Calculated properties

DFT-LDA run on 3-layer stack of α-In2Se3-type Ga2Se3 (fourfold side down) in AbBcA BaAcB AbBcA stacking, sites labeled bottom to top, uppercase for anions and lowercase for cations (remark: not checked against measurements) finished: lattice const. (fixed to the 1L value) = 3.736 Å
HSE run on alpha-aluminum(III) oxide (R-3c, No. 167), Te replacing O (TeO), total magnetic moment 0 μB for q = +6 and 1 μB for q = +5 (remark: it has rearranged away from the named sites; the same atoms are lower as another defect; an unsure charge correction; such energies were too low in their lab check) finished: vertical transition energy for radiative electron capture, initial charge state +6 = 4.67 eV, vertical photoionisation energy for hole release from charge state +6 = 3.44 eV